When BeO (P63mc) is measured, the band gap is 10.4 eV. According to HSE, BeO (Pm-3n) has a calculated minimum direct energy gap of 7.044 eV.

At the LDA level, Cu2TiCaGe (I-4m2) (on the lattice of CaTiIr2Ge) shows a mean density of states in a window of roughly ±0.2 eV centred on EF of 0.560 states/eV per atom.

According to EAM (force field), AlMoW2 (P42/mmc) has a bulk elastic modulus of 271 GPa.

According to PET-OMat-S+D3(BJ) (machine-learned potential), Ga2In2SSe3 (Cm) has an isotropic shear modulus μ (Hill approximation) of 17.25 GPa, an isotropic Young's modulus in the Voigt–Reuss–Hill (VRH) scheme of 43.33 GPa and a polycrystalline Poisson's ratio ν (Hill average) of 0.256.

At the DD-r2SCANH level, SnGeSiO6 (P312) (-3% biaxial strain in the (0001) plane) shows a calculated minimum direct energy gap of 6.559 eV.

At the SCAN0 level, GaInPSb (Pmm2) (+3% uniaxial strain along [100], other dimensions held) shows a calculated minimum direct energy gap of 1.325 eV.

At the r²SCAN level, PbB2SiO6 (R-3) (on the lattice of PbB2GeO6) shows a low-frequency dielectric constant of 25.3.

At the r2SCAN+D3(BJ) level, SnMgBr6 (R-3) (+3% biaxial strain in the (0001) plane, other dimensions held) shows a low-frequency dielectric constant of 12.0.

At the HSE level, YSrSi4 (I-4m2) shows a calculated energy band gap of 0.00 eV.

At the r2SCAN+D3(BJ) level, Bi4Te3S3 (Pmn21) (+1.5% shear strain between [010] and [100]) shows a ΔE vs. the undeformed cell of 0.035 meV per atom and a shear stress σs of 0.025 GPa.

According to HSE, L21 InPd2Mn has a frequency of the lowest Γ-point optical mode (negative values denote imaginary frequencies) of 106.8 cm-1.

At the HSE level, Hg2Cu4SiGeS8 (Pm) (+1% uniaxial strain along [100], other dimensions held) shows a calculated minimum direct energy gap of 1.439 eV, a ΔE vs. the undeformed cell of 0.860 meV per atom and a uniaxial stress (tension positive) of 1.368 GPa.

According to r2SCAN+D3(BJ), BeHF (I212121) (-3% biaxial strain in the (100) plane) has a low-frequency dielectric constant of 3.7.

According to GGA-PBEsol, BaN6 (Fddd) has a mean atomic volume of 16.9 Å³ per atom.

At the rev-vdW-DF2 level, PtSnTiSe6 (P3m1) (+2.4% biaxial strain in the (0001) plane) shows a mean density of states in a window of roughly ±0.2 eV centred on EF of 0.302 states/eV per atom, a ΔE vs. the undeformed cell of 10.83 meV per atom and an avg. in-plane stress (+ = tension) of 2.920 GPa.

According to r²SCAN, CaCu2GeS2Te2 (Fmm2) has a theoretical density of 4.788 g cm⁻³, a mean nearest-neighbour distance of 2.409 angstrom, a unit cell dimension a of 8.254 angstrom, a b lattice parameter of 8.946 angstrom, a cell length c of 10.51 angstrom and an average distance from the Ca site to its 4 nearest neighbors of 2.945 angstrom.